First-principles data

## orthorhombic Ni₃(AsO₄)₂
r2SCAN+U results
√⟨u²⟩ per Cartesian component for Ni at 0 K: 0.039 Å
√⟨u²⟩ per Cartesian component for As at 0 K: 0.033 Å
√⟨u²⟩ per Cartesian component for O at 0 K: 0.053 Å

## Y₂C₃ (space group I-43d, cubic)
HSE06 with spin–orbit coupling results
intrinsic thermopower at 300 K: -11 μV/K
intrinsic thermopower at 600 K: -7 μV/K
intrinsic thermopower at 900 K: -11 μV/K